First-principles data

We ran PBEsol on Ga4Se3S5 in P1 and found that its volume is 22.5 Å³/atom. When ZrAgZn2 in Fm-3m is calculated with mBEEF, the volume is 16.7 Å³/atom. When NiCoO2 in R-3m is calculated with PBEsol, the volume is 9.3 Å³/atom. We ran LDA on MgBiS2Br in C2/m and found that its volume is 22.9 Å³/atom.